Calculated properties

## the reaction RuF5* → RuF4* + F* on Ru(0001) precovered with 13.8 Al per nm², 1.02 nm² cell
harmonic transition-state theory on optB88-vdW//rev-vdW-DF2 results
remark: the same calculation in rev-vdW-DF2 missed its lab check on clean surfaces' barriers; may be too fast, as any rise to the separated fragments isn't counted; further bonds break past the saddle
log10 of the reaction probability per incident gas molecule at 300 °C: 0.0

## bare cubic zinc-blende ZnS(110), etch step *ZnBr + HBr(g) → *ZnBr-Br + H (on 1 S), where Br is shared with Zn (HBr splitting its H-Br bond; once the site has reacted with 1 HBr), A = 1.22 nm² per surface cell
r²SCAN+rVV10 results
ZPE correction to the adsorption energy before reaction: 0.01 eV
zero-point energy correction to the reaction energy, from separated reactants to product: 0.09 eV

## Al replacing Ga, plus added F, near the interface of an amorphous HfO$_2$ layer on amorphous InGaZnO$_4$, 1.0 Å from interface 1 on the amorphous InGaZnO$_4$ side
TASK results
remark: one site in one model; the passivant doesn't stay bonded at the defect; includes a wider rearrangement of the stack; involves a charge at which the stack's own anions bond to each other; the same calculation in HSE06 missed its lab check
(+1/-1) charge transition level above the VBM of amorphous InGaZnO$_4$: 1.01 eV

## bare Re(0001), ordered monolayer of the amine C8H19N (R-NH2 → RNH2*, R = octyl), 5.08 molecules per nm², 1 per cell
rev-vdW-DF2 results
remark: this kind of calculation missed its lab check
ML thickness (top atom of uncoated substrate to top atom of film, leaving out H): 11.3 Å

## gaseous MoC4F6O4, the monomer of Mo2(O2CCF3)4, from the P-1 polymorph, 1 formula unit per primitive cell
rev-vdW-DF2 results
minimum harmonic wave number: 11 cm^-1

## CHOH* scission to COH* + H* on Si-terminated ZrSi$_2$ (021) (axis convention c < a < b)
harmonic transition-state theory on rev-vdW-DF2 results
remark: this method missed its lab check on barriers
log10 of the rate constant of the forward reaction in s⁻¹ at 200 °C: 4.6
log10 of the rate constant of the forward reaction in s⁻¹ at 300 °C: 6.1
log10 of the rate constant of the forward reaction in s⁻¹ at 400 °C: 7.2
log10 k$_b$ (s⁻¹ per site, unit coverages) at 300 °C: 5.2

## β-Si3N4(0001) with 6.0 NH2 and 6.0 NH per nm², those unreacted N-H bonds that were held in place (23 per cell) around the step N-H* + SiH2I2 → N-SiH2I* + HI, 1.5 nm² cell
finite-field PBEsol results
remark: not checked against measurements; the product may have lower forms; each bond is taken as a local mode
integrated molar absorption coefficient summed over their IR stretching bands (after the step, field normal to the surface): 207 km/mol

## amorphous In-Zn-O with In:Zn = 2:1, In atom (bonded to 6 O; 3.48 Å from the defect) at an O vacancy (charge 0; the missing O was bonded to 1 In and 2 Zn; nearest metals Zn at 1.7 Å, In at 1.8 Å, Zn at 2.4 Å, In at 3.5 Å and In at 3.5 Å)
HSE06 on r²SCAN geometries results
remark: such values missed their lab check, which had only other elements; a learned potential made the glass; includes a lasting rearrangement of the glass
¹¹⁵In NMR quadrupolar coupling parameter C_Q: -172 MHz

## reaction of the OH⁻ anion with SiF$_3$–OSiH$_3$ (model compound for SiO$_2$) that cleaves the Si–O linkage in water, no further explicit solvent waters, etchant at 1 M, associative pathway
PBE0-D3(BJ)/SMD//B3LYP-D4 results
remark: this method missed its lab check; the change with temperature is unreliable; with so few waters the barrier may be far off
base-10 logarithm of the per-bond Eyring rate in s⁻¹ at 80 °C and an etchant concentration of 1 mol L⁻¹: -0.1

## ferroelectric orthorhombic hafnium oxide, F incorporated on the O sublattice next to Si incorporated on the Hf sublattice, charge 0, spin 1/2, on the O site with 3 Hf at a mean 2.10 Å, about C1 symmetry, nucleus: O with 1 Si at 1.72 Å and 3 Hf at 2.27 to 2.33 Å, 1.72 Å from the atom with the most spin
HSE06 hybrid DFT results
remark: this charge is never the stable one; the electron may be partly the host's own
¹⁷O Fermi contact term: -58.0 MHz
¹⁷O anisotropic HFCC A$_{aniso}$ (A∥ = A$_{iso}$ + 2A_aniso): -8.08 MHz
¹⁷O C$_Q$: -2.97 MHz
electric field gradient asymmetry parameter: 0.71
N↑ − N↓ in the atom's Voronoi cell: 0.053 electrons
integrated s spin density inside the atomic PAW sphere: 0.006 electrons

## otherwise bare Y$_2$O$_3$(111) slab in the bixbyite structure carrying 4.6 adsorbed HBr per nm², A = 1.94 nm² per surface cell
r²SCAN+rVV10 results
remark: a rebuilt layer, which a real surface needn't reach
mean QTAIM (Bader) atomic charge of added H bonded to 1 O: 0.59 e
mean bonded H-O interatomic distance, added H attached to 1 O: 0.968 Å

## 3C-silicon carbide [#216], Zn incorporated on the Si sublattice, 3C polytype, q = -1, S = 1/2, near-C3v symmetry
DD-PBE0 on HSE06 geometries results
sum of C atomic spin populations: 0.87 electrons
sum of Si atomic spin populations: 0.05 electrons
sum of Zn atomic spin populations: 0.08 electrons

## the gas-phase protolysis SnCl3F + HF → SnCl2F2 + HCl
PBE0-D3(BJ)//ωB97X-D3(BJ) results
remark: the same calculation in ωB97M-V missed its lab check on activation energies
298 K activation enthalpy for the singlet channel measured from the separated-reactant asymptote: 48.3 kJ/mol

## reaction Ni(CH3NC(CH3)NCH2)(Me-amd)* → Ni(Me-amd)* + CH3NC(CH3)NCH2* on Al-terminated NiAl(100), Me-amd: N,N'-dimethylacetamidinate
rev-vdW-DF2 results
remark: this method missed its lab check; an earlier saddle may be higher
transition-state energy relative to the adsorbed reactant: 0.94 eV

## bare Pt(111), reacted InMe3 (split into CH3In (on Pt) and 2 × CH3 (on Pt)), coverage 0.94 per nm²
r²SCAN on r²SCAN+rVV10 geometries results
remark: other products may be lower
work function Φ of the adsorbate/substrate system: 4.66 eV

## clean (110) surface of In$_{0.5}$Ga$_{0.5}$As, O atom (bonded to H and C, and to Ga of the surface) of intact adsorbed iPrOH, coverage 0.69 × 10¹⁴ cm⁻²
r²SCAN+rVV10 results
remark: the alloy is an ordered stand-in
d_O-H: 0.98 Å
d_O-C: 1.46 Å
O–Ga bond length to the surface: 2.06 Å
vertical offset Δz from the highest non-H atom of the pre-adsorption surface: 0.9 Å